First-principles data

r2SCAN predicts that α-NiS (P63/mmc) (-2.25% biaxial strain in the (0001) plane) (remark: doubtful) has an average Fermi velocity of 3.442 10⁵ m/s.
HSE06 predicts that Zn2Pb2SeTe3 (P3m1) has a calculated band-gap energy of 1.16 eV.
r2SCAN+rVV10 predicts that Al2Cu3La (P6/mmm) (remark: doubtful: it includes the strain energy of another functional's geometry) has a ΔHf of -0.32 eV/atom.
HSE06 gives NbAlSr2O6 (P4/mmm) (under uniaxial strain of -2% in the [001] direction) a calculated direct gap Eg,dir of 2.426 eV, an elastic strain energy of 3.986 meV/atom and a uniaxial stress (tension positive) of -5.293 GPa.